* ZnSe (zinc(II) selenide), potassium-on-zinc substitution: r²SCAN with HSE06 band edges (remark: this method missed its lab check) highest stable charge 1 e, lowest stable charge -1 e
* zirconium (P63/mmc, No. 194), Fe substitutional (Fe_Zr): RPBE on r²SCAN geometries (remark: not checked against measurements) solution energy (against bulk Fe) 0.90 eV
* a-In–Ga–Zn–O with cation ratio In:Ga:Zn = 1:2:1, O atom (bonded to 2 In and 1 Ga; 2.91 Å from the defect) at an O vacancy (charge 0; the missing O was bonded to 1 In and 2 Ga; nearest metals Ga at 1.4 Å, Ga at 1.5 Å, In at 3.3 Å, In at 3.4 Å and Ga at 3.5 Å): HSE06 on r²SCAN geometries (remark: such values missed their lab check; a learned potential made the glass; includes a lasting rearrangement of the glass) quadrupole coupling C_Q of ¹⁷O 6.18 MHz
* a free-standing (-111) film of 6 cation layers cut from monoclinic (P21/c) HfO2, with 2 H2O taken up on each face, doped with 2 Y for Hf and 1 O vacancy per 44 Å² cell, dopants in the second cation layer: r²SCAN+rVV10 (remark: not checked against measurements) solution energy (taking up bixbyite Y2O3 and giving off monoclinic HfO2) 0.606 eV per Y
* hydroxylated α-Al2O3(0001), with 15.3 bridging OH per nm², reaction O-WCl4* + H2O → O-WCl3(OH)* + HCl (co-reactant's ligand exchange; following O-H* + WCl5 → O-WCl4* + HCl; the grafted W is bonded to one O of the surface), 1.37 nm² cell: rev-vdW-DF2//r²SCAN+rVV10 (remark: not checked against measurements) adsorption energy before reaction (negative if bound) -0.60 eV, reaction energy (from the separated reactants to the separated products) 0.23 eV, reaction energy (from the separated reactants to the separated products, at the best site found) 0.08 eV, reaction energy (from the separated reactants to the adsorbed products, before desorption) -0.29 eV, desorption energy of the gaseous product 0.52 eV
* gas-phase ligand exchange between TaH3(CH3O)2 and BH3 to form TaH4(CH3O) and BH2OCH3: ωB97M-V//ωB97X-D3(BJ) (remark: not checked against measurements) reaction enthalpy at 298 K 52.4 kJ/mol, Gibbs energy of reaction at 100 °C and 1 bar 46.2 kJ/mol, Gibbs energy of reaction at 200 °C and 1 bar 43.6 kJ/mol, Gibbs energy of reaction at 300 °C and 1 bar 40.8 kJ/mol, Gibbs energy of reaction at 400 °C and 1 bar 37.9 kJ/mol
* non-crystalline In-Zn oxide of metal composition In:Zn = 1:3, In atom (bonded to 5 O at 2.09 to 2.15 Å), quenched structure 7, no defects: HSE06 on r²SCAN geometries (remark: such values missed their lab check, which had only other elements; a learned potential made the glass) quadrupole coupling C_Q of ¹¹⁵In 204 MHz
* OH-terminated m-HfO2(001) (7.6 bridging OH nm⁻²), N atom (in C2H6HfN; bonded to 2 C and Hf) of the adsorbed product of the step O-H* + (O)2Hf(NMe2)2* → (O)3Hf(NMe2)* + HNMe2 (earlier: Hf(NMe2)4 binds at O-H and loses NMe2 as HNMe2, then the grafted group loses NMe2 as HNMe2 to another O-H), at a coverage of 0.95/nm²: HSE06 ΔSCF on r²SCAN+rVV10 geometries (remark: its lab check passed, but had no case like this; the product may have lower forms) core-level N 1s binding energy (from the vacuum level of the adsorbate-free surface, calibrated to one measured line) 402.41 eV